1. MoP [P-6m2], In migration by the vacancy mechanism, on Mo's site, paired with a vacancy of Mo: r2SCAN (remark: a structure wasn't relaxed in its final electronic state) Bader charge on In in the most stable configuration 0.98 e, In magnetic moment in the lowest-energy configuration 0 Bohr magnetons, relaxation volume in the lowest-energy state 7.9 Å3, nearest indium-phosphorus separation in the lowest-energy state 2.58 angstrom, nearest indium-molybdenum separation in the lowest-energy state 3.14 angstrom
2. α-cristobalite SiO2(101) with 4.9 single silanols per nm², In atom (in CH5InN; bonded to N and C, and to 2 O of the surface) of the adsorbed product of the step O-InMe2* + NH3 → O-InMe(NH2)* + CH4 (earlier: InMe3 binds at O-H and loses Me as CH4), coverage 0.61 per nm²: r2SCAN on r2SCAN+rVV10 geometries (remark: the product may have lower forms) ground-state q_Bader(In) 1.56 e, final-state partial charge on In from Bader analysis, including the charge of the core hole 1.99 e, gain in QTAIM electron population of the adsorbate due to the core hole (exaggerates the charge transfer) 0.23
3. In2O3(111) (bixbyite, hydroxylated, bridging OH: 3.4 nm⁻²), surface In atom (bonded to 5 O, and to N of the adsorbate; 1.6 Å below the adsorbate-free surface's top heavy atom) beside the adsorbed product of the step O-H* + SiH(NMe2)3 → O-SiH(NMe2)2* + HNMe2, at a coverage of 0.56/nm²: r2SCAN on r2SCAN+rVV10 geometries (remark: the product may have lower forms) ground-state q_Bader(In) 1.89 e, final-state partial charge on In from Bader analysis, including the charge of the core hole 2.29 e
4. hexagonal MoC (molybdenum monocarbide) [No. 187], diffusion of interstitial In: r2SCAN Bader atomic charge of indium in the transition-state configuration 0.37 e, m_In at the TS 0 Bohr magnetons, V_rel (saddle point) 25.8 Å3, shortest In-C interatomic distance at the saddle point 2.01 angstrom, shortest In-Mo interatomic distance at the saddle point 2.37 angstrom
5. tetragonal Nb4N3 [No. 139], diffusion of interstitial In: r2SCAN Bader atomic charge of indium in the transition-state configuration -0.62 e, m_In at the TS 0 Bohr magnetons, V_rel (saddle point) 28.6 Å3, shortest In-Nb interatomic distance at the saddle point 2.46 angstrom, shortest In-N interatomic distance at the saddle point 2.95 angstrom
6. trigonal Ta2N (ditantalum nitride) [No. 162], diffusion of interstitial In: r2SCAN Bader charge on In in the most stable configuration -0.80 e, In magnetic moment in the lowest-energy configuration 0 Bohr magnetons, relaxation volume in the lowest-energy state 25.9 Å3, nearest indium-tantalum separation in the lowest-energy state 2.48 angstrom
7. ScAl [Pm-3m], In migration by the vacancy mechanism, starting from In on Sc's site and a vacancy of Sc, whose lowest pair has In moved to Al's site: r2SCAN Bader atomic charge of indium in the transition-state configuration -0.61 e, m_In at the TS 0 Bohr magnetons, V_rel (saddle point) 1.4 Å3, shortest In-Al interatomic distance at the saddle point 2.85 angstrom, shortest In-Sc interatomic distance at the saddle point 3.02 angstrom
8. zinc blende indium phosphide, S-Be pair (S_{P}–Be_{In}), charge 0, atom: In with 3 P at 2.54 to 2.56 Å and 1 S at 2.64 Å, 2.6 Å from the defect: r2SCAN In Bader charge q (ground state) 0.88 e, Δq_Bader(In) relative to the pristine bulk 0.06 e